Calculated properties

Crystal & Case & Functional & Remark & Length of the new F-Ti bond in the product [Å] & Length of the new C-O bond in the product [Å] \\
\hline
bare rutile-phase TiO$_2$(110) slab & ligand transfer O* + COF2 → O-COF* + F*, which hands F to a top Ti atom (originally bonded to 5 O), surface area of 1.15 nm² per cell & r²SCAN+rVV10 & sensitive to the slab's thickness & 1.76 & 1.27 \\